{"compound": "monoclinic HfO2", "space_group": "P21/c", "system": "C on O's site next to Si on Hf's site, charge -1, spin 1/2, on the O site with 4 Hf at a mean 2.20 Å, about C1 symmetry, nucleus: Hf with 6 O at 2.03 to 2.26 Å and 1 C at 2.38 Å, 2.38 Å from the atom with the most spin", "method": "r²SCAN on HSE06 geometries", "remark": "this charge is never the stable one", "Voronoi spin population of the atom [electrons]": 0.057}
{"compound": "4H-SiC", "space_group": "P63mc", "system": "aluminum-on-silicon substitution complexed with a beryllium-on-silicon substitution (AlSi–BeSi), 4H polytype, charge 0, spin 1/2, on the hexagonal site of Si and the quasi-cubic site of Si, about Cs symmetry, nucleus: C with 3 Si at 1.86 to 1.87 Å and 1 Be at 2.10 Å, with the most spin, mean of 2 alike", "method": "r²SCAN on HSE06 geometries", "remark": "the ground state is unsure; may be spin-contaminated", "Voronoi spin population of the atom [electrons]": 0.317}
{"compound": "ZrHfO4", "space_group": "Pc", "system": "tantalum-on-hafnium substitution (TaHf), polar orthorhombic phase, Hf and Zr in alternate (001) planes, charge 0, spin 1/2, about C1 symmetry, nucleus: Zr with 7 O at 2.04 to 2.26 Å, 3.46 Å from the atom with the most spin", "method": "r²SCAN on HSE06 geometries", "Voronoi spin population of the atom [electrons]": 0.013}
{"compound": "diamond cubic Si", "space_group": "Fd-3m", "system": "Ag on Si's site, charge +1, spin 1, about Cs symmetry, nucleus: Ag with 4 Si at 2.47 to 2.54 Å, part of the defect, 2.49 Å from the atom with the most spin", "method": "HSE", "remark": "the ground state is unsure", "Voronoi spin population of the atom [electrons]": 0.305, "s-orbital spin population in the atom's PAW sphere [electrons]": -0.003, "atomic p spin population ρp (PAW sphere) [electrons]": 0.057, "d-projected spin magnetization within the atom's PAW sphere [electrons]": 0.038}